DFT results

Formula, Case, Method, Remark, Result
Si(100)-(2×1) with H-Si-Si-H surface dimers (one H per dimer atom), "reaction Si-H* + Ru(acac)2(CO)2 → Si-Ru(acac)(CO)2* + Hacac (Ru(acac)2(CO)2 = bis(acetylacetonato)dicarbonylruthenium), lateral cell area 2.36 nm², under 10 Pa of gas", transition-state theory on optB88-vdW//r2SCAN+rVV10, r2SCAN+rVV10 missed its lab check on sticking probabilities; the saddle may be that of another motion, "log10 of the net rate per site in s⁻¹, ignoring competing reactions (150 °C) -10.6; log10 of the net rate per site in s⁻¹, ignoring competing reactions (250 °C) -8.9; log10 of the net rate per site in s⁻¹, ignoring competing reactions (350 °C) -7.8; log10 of the net rate per site in s⁻¹, ignoring competing reactions (450 °C) -6.9"
bare W(110) slab, "reaction [C4H9S]* + Ta(NMe2)5 → NMe2* + [C4H9S]Ta(NMe2)4 (Ta(NMe2)5 = pentakis(dimethylamido)tantalum) at a full inhibitor layer of butanethiol (bound by BuSH → C4H9S* + ½ H2; 6.1 per nm²), lateral cell area 1.48 nm², under 10 Pa of gas", transition-state theory on r2SCAN+rVV10, "not checked against measurements; a surface atom is drawn up, over an unknown barrier; an inhibitor lifts off the surface, over an unknown barrier; from a constrained structure, not a true saddle; the final products' energy is unknown; with estimated vibrations", "log10 of the net rate per site in s⁻¹, ignoring competing reactions (150 °C) -119.4; log10 of the net rate per site in s⁻¹, ignoring competing reactions (250 °C) -97.7; log10 of the net rate per site in s⁻¹, ignoring competing reactions (350 °C) -83.0"
amorphous HfO2 with 6.7 OH/nm², "reaction O-[C3H9Si]* + InMe3 → O-InMe2* + [C3H9Si]Me (InMe3 = trimethylindium) at a full inhibitor layer of (dimethylamino)trimethylsilane (bound by SiMe3(NMe2) + H* → SiC3H9* + C2H7N; 2.5 per nm²), lateral cell area 1.19 nm², under 10 Pa of gas", transition-state theory on optB88-vdW//r2SCAN+rVV10, "not checked against measurements; from a constrained structure, not a true saddle; one patch of a glass that a learned potential made; with estimated vibrations", "log10 of the net rate per site in s⁻¹, ignoring competing reactions (150 °C) -15.8; log10 of the net rate per site in s⁻¹, ignoring competing reactions (250 °C) -13.5; log10 of the net rate per site in s⁻¹, ignoring competing reactions (350 °C) -11.9"
bare Cu(111), "reaction [C5HF6O2]* + Ru(tmm)(CO)3 → [C5HF6O2]Ru(tmm)(CO)2* + CO (Ru(tmm)(CO)3 = tricarbonyl(trimethylenemethane)ruthenium) at a full inhibitor layer of hexafluoroacetylacetone (enol) (bound by Hhfac → C5HO2F6* + ½ H2; 2.7 per nm²), 1.48 nm² cell, gas at 10 Pa", transition-state theory on r2SCAN+rVV10, not checked against measurements; an unconfirmed saddle; the separated products may be too high; with estimated vibrations, "log10 of the net rate per site in s⁻¹, ignoring competing reactions (150 °C) -25.3; log10 of the net rate per site in s⁻¹, ignoring competing reactions (250 °C) -20.7; log10 of the net rate per site in s⁻¹, ignoring competing reactions (350 °C) -17.5"
bare Ru(0001), "reaction Ru(tmm)(CO)3 → Ru(tmm)(CO)2* + CO* (Ru(tmm)(CO)3 = tricarbonyl(trimethylenemethane)ruthenium) at a full inhibitor layer of 1-hexene (bound by BuCHCH2 → C6H11* + ½ H2; 4.4 per nm²), 1.57 nm² cell, gas at 10 Pa", transition-state theory on rev-vdW-DF2//r2SCAN+rVV10, "not checked against measurements; an unconfirmed saddle; the inhibitors move aside, over an unknown barrier; the product can fall back, so it assumes a further step that takes 1 s; the top may be a constrained point on the way into the layer; with estimated vibrations", "log10 of the net rate per site in s⁻¹, ignoring competing reactions (150 °C) -15.8; log10 of the net rate per site in s⁻¹, ignoring competing reactions (250 °C) -15.5; log10 of the net rate per site in s⁻¹, ignoring competing reactions (350 °C) -15.3"
"Ge(100)-(2×1), with one H on each dimer atom", "reaction Ge-H* + B2H6 → Ge-B2H5* + H2, 1.28 nm² cell, gas at 10 Pa", transition-state theory on ωB97M-V//r2SCAN+rVV10, r2SCAN+rVV10 missed its lab check on sticking probabilities; a higher saddle may lie on the way; other bonds change too; the saddle may be that of another motion, "log10 of the net rate per site in s⁻¹, ignoring competing reactions (150 °C) -13.1; log10 of the net rate per site in s⁻¹, ignoring competing reactions (250 °C) -10.3; log10 of the net rate per site in s⁻¹, ignoring competing reactions (350 °C) -8.3; log10 of the net rate per site in s⁻¹, ignoring competing reactions (450 °C) -6.9"
amorphous Al2O3 with 7.2 OH/nm², "reaction C8H11O2Si* + H2 → C8H12O2Si + H* at a full inhibitor layer of trimethoxy(phenyl)silane (bound by SiPh(OMe)3 + H* → SiC8H11O2* + CH4O; 1.8 per nm²), lateral cell area 1.11 nm², under 10 Pa of gas", transition-state theory on ωB97M-V//r2SCAN+rVV10, r2SCAN+rVV10 missed its lab check on layers' densities and losses; a higher saddle may lie on the way; one patch of a glass that a learned potential made; the slab has a lower form, "log10 of the net rate per site in s⁻¹, ignoring competing reactions (150 °C) -23.1; log10 of the net rate per site in s⁻¹, ignoring competing reactions (250 °C) -18.3; log10 of the net rate per site in s⁻¹, ignoring competing reactions (350 °C) -15.0; log10 of the net rate per site in s⁻¹, ignoring competing reactions (450 °C) -12.7"
pristine TiC(100), "reaction [C4H9S]* + Ru(EtCp)2 → EtCp* + [C4H9S]Ru(EtCp) (Ru(EtCp)2 = bis(ethylcyclopentadienyl)ruthenium) at a full inhibitor layer of butanethiol (bound by BuSH → C4H9S* + H*; 2.5 per nm²), less one molecule per cell,, lateral cell area 1.21 nm², under 10 Pa of gas", transition-state theory on optB88-vdW//r2SCAN+rVV10, not checked against measurements; no saddle was found; the products lie above the transition state; with estimated vibrations, "log10 of the net rate per site in s⁻¹, ignoring competing reactions (150 °C) -19.8; log10 of the net rate per site in s⁻¹, ignoring competing reactions (250 °C) -14.1; log10 of the net rate per site in s⁻¹, ignoring competing reactions (350 °C) -11.2"
bare TiN(100), "reaction [C4H9S]* + ZrCp(NMe2)3 → NMe2* + [C4H9S]Zr(C5H5)(NMe2)2 (ZrCp(NMe2)3 = (cyclopentadienyl)tris(dimethylamido)zirconium) at a full inhibitor layer of butanethiol (bound by BuSH → C4H9S* + ½ H2; 5.6 per nm²), 1.78 nm² cell, gas at 10 Pa", transition-state theory on r2SCAN+rVV10, "not checked against measurements; a structure isn't fully relaxed; from a constrained structure, not a true saddle; the final products' energy is unknown; the reference layer relaxed to a lower form; with estimated vibrations", "log10 of the net rate per site in s⁻¹, ignoring competing reactions (150 °C) -87.6; log10 of the net rate per site in s⁻¹, ignoring competing reactions (250 °C) -72.2; log10 of the net rate per site in s⁻¹, ignoring competing reactions (350 °C) -61.7"
wurtzite CoO(0001) with 5.7 bridging OH per nm² (a model of cobalt's native oxide), "reaction MoCl5 → MoCl4* + Cl* at a full inhibitor layer of butylphosphonic acid (bound by BuPO3H2 → PC4H10O3* + H*; 2.8 per nm²), less one molecule per cell,, 1.40 nm² cell, gas at 10 Pa", transition-state theory on optB88-vdW//r2SCAN+rVV10, "not checked against measurements; a surface atom is drawn up, over an unknown barrier; from a constrained structure, not a true saddle; in the adsorbed product the ligand only bridges to the surface; its electronic state is in doubt; the product can fall back, so it assumes a further step that takes 1 s; this method nearly closes the oxide's gap; with estimated vibrations", "log10 of the net rate per site in s⁻¹, ignoring competing reactions (250 °C) 4.1; log10 of the net rate per site in s⁻¹, ignoring competing reactions (400 °C) 3.6; log10 of the net rate per site in s⁻¹, ignoring competing reactions (550 °C) 1.5"
amorphous SiO2 with 4.1 OH/nm², "reaction O-[C10H23Si]* + MoO2Cl2 → O-MoOCl2(O[C10H23Si])* at a full inhibitor layer of (dimethylamino)dimethyl(octyl)silane (bound by SiMe2(nOct)(NMe2) + H* → SiC10H23* + C2H7N; 2.8 per nm²), lateral cell area 1.45 nm², under 10 Pa of gas", transition-state theory on rev-vdW-DF2//r2SCAN+rVV10, "not checked against measurements; an unconfirmed saddle; one patch of a glass that a learned potential made; the product can fall back, so it assumes a further step that takes 1 s; the slab has a lower form; with estimated vibrations", "log10 of the net rate per site in s⁻¹, ignoring competing reactions (250 °C) -16.6; log10 of the net rate per site in s⁻¹, ignoring competing reactions (400 °C) -14.5; log10 of the net rate per site in s⁻¹, ignoring competing reactions (550 °C) -14.3"
amorphous Ta2O5 with 4.7 OH/nm², "reaction SiMe3(NMe2) → SiMe3* + NMe2* (SiMe3(NMe2) = (dimethylamino)trimethylsilane), lateral cell area 1.27 nm², under 10 Pa of gas", transition-state theory on HSE06-D3(BJ)//r2SCAN+rVV10, "r2SCAN+rVV10 missed its lab check on sticking probabilities; one patch of a glass that a learned potential made; the product can fall back, so it assumes a further step that takes 1 s; the slab has a lower form; with estimated vibrations", "log10 of the net rate per site in s⁻¹, ignoring competing reactions (150 °C) 0.5"
"Si0.5Ge0.5(100) with Si–Ge dimers each carrying OH on the Si and H on the Ge, the OH alternating sides along the row", "reaction Mo(CO)6 → Mo(CO)5* + CO, lateral cell area 1.22 nm², under 10 Pa of gas", transition-state theory on HSE06-D3(BJ)//r2SCAN+rVV10, r2SCAN+rVV10 missed its lab check on sticking probabilities; one random arrangement of the alloy, "log10 of the net rate per site in s⁻¹, ignoring competing reactions (150 °C) -8.6; log10 of the net rate per site in s⁻¹, ignoring competing reactions (250 °C) -7.0; log10 of the net rate per site in s⁻¹, ignoring competing reactions (350 °C) -6.0; log10 of the net rate per site in s⁻¹, ignoring competing reactions (450 °C) -5.1"
"amorphous MoO3 slab with a surface OH density of 4.1 per nm², modeling the native oxide on molybdenum", "reaction C6H6N* + H2 → aniline + H* at a full inhibitor layer of aniline (bound by aniline + OH* → C6H6N* + H2O; 2.7 per nm²), lateral cell area 1.46 nm², under 10 Pa of gas", transition-state theory on HSE06-D3(BJ)//r2SCAN+rVV10, r2SCAN+rVV10 missed its lab check on layers' densities and losses; a lower path may exist; a structure isn't fully relaxed; one patch of a glass that a learned potential made, "log10 of the net rate per site in s⁻¹, ignoring competing reactions (150 °C) -21.0; log10 of the net rate per site in s⁻¹, ignoring competing reactions (250 °C) -16.5; log10 of the net rate per site in s⁻¹, ignoring competing reactions (350 °C) -13.4; log10 of the net rate per site in s⁻¹, ignoring competing reactions (450 °C) -11.2"
clean distorted cubic-phase TaN(100), "reaction HfCl4 → HfCl3* + Cl* at a full inhibitor layer of 3-hexyne (bound by hexyne → C6H9* + ½ H2; 3.2 per nm²), lateral cell area 1.54 nm², under 10 Pa of gas", transition-state theory on optB88-vdW//r2SCAN+rVV10, "not checked against measurements; from a constrained structure, not a true saddle; its electronic state is in doubt; the ideal slab's distortion is peculiar to this cell; the inhibitors move aside, over an unknown barrier; the product can fall back, so it assumes a further step that takes 1 s; with estimated vibrations", "log10 of the net rate per site in s⁻¹, ignoring competing reactions (150 °C) -20.8; log10 of the net rate per site in s⁻¹, ignoring competing reactions (250 °C) -19.5; log10 of the net rate per site in s⁻¹, ignoring competing reactions (350 °C) -18.7"
bare Co(0001) slab, "reaction [C4H9O3P]H* + MoCl5 → [C4H9O3P]MoCl4* + HCl at a full inhibitor layer of butylphosphonic acid (bound by BuPO3H2 → PC4H10O3* + ½ H2; 5.4 per nm²), less one molecule per cell,, lateral cell area 1.47 nm², under 10 Pa of gas", transition-state theory on rev-vdW-DF2//r2SCAN+rVV10, "not checked against measurements; an upper limit; assumes that the by-product leaves freely; each molecule is taken to wait as the bound ion; from a constrained structure, not a true saddle; its electronic state is in doubt; the adsorbed precursor is ionized, so this holds only at about one per cell; the final products' energy is unknown; the top may be a constrained point on the way into the layer; with estimated vibrations", "log10 of the net rate per site in s⁻¹, ignoring competing reactions (250 °C) -5.9; log10 of the net rate per site in s⁻¹, ignoring competing reactions (400 °C) -4.7; log10 of the net rate per site in s⁻¹, ignoring competing reactions (550 °C) -3.9"